{"compound": "SrNiZn", "space_group": "P-6m2, No. 187", "method": "r²SCAN", "interband ε2 at 0.5 eV": 55, "interband ε2 at 0.75 eV": 14, "interband ε2 at 1 eV": 20, "interband ε2 at 1.25 eV": 22, "interband ε2 at 1.5 eV": 19, "interband ε2 at 2 eV": 15}
{"compound": "Ba2MgPd2", "space_group": "C2/m, No. 12", "method": "r²SCAN", "interband ε2 at 3 eV": 9.6, "interband ε2 at 5 eV": 3.1}
{"compound": "CaCu2Ga", "space_group": "P63/mmc", "method": "r²SCAN", "N(EF) [per eV per atom]": 0.36}
{"compound": "Zr2FeP2", "space_group": "C2/m", "method": "r²SCAN", "plasma energy ħω_p [eV]": 1.41, "rms Fermi velocity ⟨v_F²⟩^(1/2) [×10⁵ m/s]": 2.52, "bulk resistivity × electron mean free path [×10⁻¹⁶ Ω m²]": 66.1, "ħω_p,min [eV]": 1.26, "max. plasma freq. [eV]": 1.58, "best-axis ρλ [×10⁻¹⁶ Ω m²]": 53.3}